First-principles data

r²SCAN predicts that Nb$_4$Rh$_4$SbSn$_3$ [P-43m] (+1% isotropic strain within the (111) plane) has a density of states N(E) averaged over approximately E$_F$ ± 0.4 eV of 0.888 states/eV per atom, a strain energy of 3.143 meV atom⁻¹ and a ⟨σ$_∥$⟩ (tension positive) of 2.532 GPa.
r²SCAN predicts that Mn<sub>4</sub>CN [Fdd2, No. 43] has a density of states N(E) averaged over approximately E$_F$ ± 0.4 eV of 0.423 states/eV per atom, a spin polarization near E$_F$ of -18.50 %, a highest zone-center phonon frequency of the computed cell of 649.9 1/cm, a largest local spin magnetic moment μ$_{spin}$ of 2.633 Bohr magnetons and a mixing enthalpy with respect to Pnnm Mn$_2$N and Pnnm Mn$_2$C of -8.419 meV atom⁻¹.